Simulation summary

Compound	Space group	Case	Theory	Remark	Result
SiHMe3 adsorbed on bare In0.5Ga0.5As(110)	-	molecularly adsorbed at 0.69 per nm²	r²SCAN+rVV10	this method missed its lab check; the alloy is an ordered stand-in	E<sub>ads</sub> (negative for stable adsorption) -0.68 eV
(101) surface of α-cristobalite SiO<sub>2</sub> with a single-silanol density of 4.9 nm⁻²	-	Si atom (in a molecule with no bond to the surface; bonded to 3 H and N) of intact adsorbed SiH3(NMe2), coverage 0.61 × 10¹⁴ cm⁻²	r²SCAN on r²SCAN+rVV10 geometries	-	Bader effective charge of silicon in the ground state 2.72 e; q<sub>Bader</sub>(Si) with the core hole (hole charge included) 2.07 e; Bader electrons gained by the adsorbate upon core-hole creation (overestimates the charge transfer) 0.06
hydroxylated monoclinic HfO<sub>2</sub>(-111) surface carrying 2.3 terminal and 2.3 bridging OH per nm², modified by Cl substitution of OH at 3.1 per nm²	-	recoil ejection of HfCl from the surface, HfCl with its bridging ligands kicked collectively along the outward normal, 6 Hf–O + 1 Hf–Cl + 1 Cl–Hf bonds to the surface, Hf depth 2.51 Å below the top atom, cell area 1.31 nm², 0 K	RPBE on r²SCAN geometries	not checked against measurements	energy required to fully detach neutral HfCl without re-optimisation of either fragment 18.85 eV
a-Ga-Zn-O (cation ratio Ga:Zn = 2:1)	-	O atom (bonded to 2 Ga and 1 Zn; 3.08 Å from the defect) at an O vacancy holding one H (charge +1; as H on metal; the missing O was bonded to 2 Ga and 2 Zn; nearest metals Zn at 1.9 Å, Ga at 1.9 Å, Zn at 2.4 Å, Ga at 2.4 Å and Zn at 3.4 Å)	r2SCAN	such values missed their lab check; a learned potential made the glass	C_Q (e²qQ/h) of ¹⁷O 5.16 MHz; η<sub>Q</sub> 0.82
MoC	P-6m2, no. 187	vacancy-assisted Bi migration, replacing molybdenum, with a molybdenum-site vacancy as its partner	RPBE on r²SCAN geometries	not checked against measurements; the host rearranges differently round the pair and the lone vacancy	solute–vacancy binding energy (positive = attractive) 1.42 eV
CH<sub>3</sub>CNCH(CH<sub>2</sub>)CH<sub>2</sub>* dissociation to CH<sub>2</sub>CH(CH<sub>2</sub>)N* + CH<sub>3</sub>C* on NiAl(100)-Al	-	-	optB88-vdW//rev-vdW-DF2	the same calculation in rev-vdW-DF2 missed its lab check	forward activation barrier from the adsorbed reactant 0.53 eV
the gas-phase reaction Hf(CH3)2Cp2 + Si(OH)(OSiH3)3 → Hf(CH3)2Cp(OH) + Si(OSiH3)3(cyclo[CHCHCHCHCH])	-	second reactant: a molecular model of a lone silanol; surface modeled: silica	ωB97X-D3(BJ)	-	R_Hf–C (reacting bond in reactant 1) 2.50 Å; BO_Mayer(Hf–C) of the reacting bond in reactant 1 1.67; q<sub>Hirshfeld</sub>(Hf) in the first reactant 0.53 e; second reactant's reacting Si–O bond length 1.63 Å; Si–O Mayer bond order in the second reactant (reacting bond) 1.34; q<sub>Hirshfeld</sub>(Si) at the reaction site in reactant 2 0.61 e
Ir(111) (clean surface)	-	ordered monolayer of the carboxylic acid C11H5F17O2 (R-COOH → RCOO* + ½ H2, R = 1H,1H,2H,2H-perfluorodecyl), 2-molecule cell, 3.14 molecules/nm²	rev-vdW-DF2	this kind of calculation missed its lab check; such changes were mostly too negative	change in work function after coating (Δφ) 0.03 eV
SnF<sub>4</sub>(s)	I4/mmm	etch reaction SnF4(s) + THF(g) → SnF4(THF)(g)	r²SCAN+rVV10	-	total reaction energy per atom removed 0.93 eV
metal-ferroelectric-metal stack of (001)-oriented Pca2_1 HfO<sub>2</sub> and Si-terminated WSi<sub>2</sub>(001) at zero bias	-	8 cation planes thick, tetragonal WSi2 strained to fit the film, abrupt single-domain model, polarization counted from cubic fluorite, polarized from bottom to top, with one O moved from the film's outermost layer into the electrode at the top interface, one per 52 Å², neutral cell, planes counted from the interface that the polarization points away from	r²SCAN+rVV10	not checked against measurements	N(E<sub>F</sub>) in cation plane 1 0.071 per eV per cation; N(E<sub>F</sub>) in cation plane 2 0.0027 per eV per cation; N(E<sub>F</sub>) in cation plane 3 0.00018 per eV per cation; N(E<sub>F</sub>) in cation plane 4 1.7e-05 per eV per cation; N(E<sub>F</sub>) in cation plane 5 2.6e-05 per eV per cation; N(E<sub>F</sub>) in cation plane 6 0.00035 per eV per cation
attack of two HF molecules in water that cleaves the Zr–O bond of Zr(OH)<sub>3</sub>-OZr(OH)<sub>3</sub> (a molecular model of ZrO<sub>2</sub>)	-	with 3 extra waters treated explicitly, 1 mol L⁻¹ preassembled etchant, metal first coordinates the incoming group	ωB97M-V/C-PCM//B3LYP-D4	this method missed its lab check; the metal has fewer neighbors than in many solids, so may react far more easily than its film; the metal may hold too few waters; ωB97M-V's barriers on metals are below measured ones; forms with a further bridge, which can be much lower, were left out	log10 of the pseudo-first-order Eyring rate constant per bond in s⁻¹ at 25 °C and 1 mol/L preassociated etchant 1.1
CH<sub>3</sub>OH(ads) → CH<sub>3</sub>O(ads) + H(ads) on Ru(10-15) at a PhEt precoverage of 1.8 nm⁻²	-	1.69 nm² cell, PhEt: ethylbenzene	rev-vdW-DF2	this method missed its lab check on clean surfaces' barriers; any barrier to entering the layer is left out	E<sub>TS</sub> relative to the gas-phase reactant -0.31 eV
ZrC	Fm-3m, no. 225	stretched along [100], otherwise unconstrained	r2SCAN	past the first instability in r2SCAN	[010] lateral strain at a longitudinal tensile strain of 10% -1.5 %; [010] lateral strain at a longitudinal tensile strain of 12.5% -1.8 %; [010] lateral strain at a longitudinal tensile strain of 15% -2.0 %; [010] lateral strain at a longitudinal tensile strain of 17.5% -2.3 %; [010] lateral strain at a longitudinal tensile strain of 20% -2.4 %; [010] lateral strain at a longitudinal tensile strain of 22.5% -2.6 %
Pca2₁ Hf<sub>0.5</sub>Zr<sub>0.5</sub>O<sub>2</sub> with 12.5% Y on cation sites, compensated by vacancies on 3.12% of O sites	-	coherent with the (001) plane of the polar phase at +2% biaxial strain, in its own most stable orientation, one SQS supercell (Hf<sub>14</sub>Zr<sub>14</sub>Y<sub>4</sub>O<sub>62</sub>)	LDA	not checked against measurements	film energy relative to the polar orthorhombic phase (Pca2_1) film -15.2 meV per formula unit
initially bare α-Al2O3(1-102), after replacing 4.1 O per nm² by 2 Cl each	-	reaction O(surface) + Cl2(g) → 2 Cl(surface) + 1/2 O2(g), 1.22 nm² cell	rev-vdW-DF2//r²SCAN+rVV10	not checked against measurements; a rebuilt layer, which a real surface needn't reach	avg. reaction energy, zero to current coverage -0.38 eV
Pt/Ti(0001) (single adatom, 3% biaxial compression)	-	-	RPBE	the same calculation in r2SCAN+rVV10 missed its lab check on metal adatoms; probably depends on the cell's size; the clean slab's structure differs between functionals	E<sub>ads</sub> (vs. isolated atom, negative = bound) -6.577 eV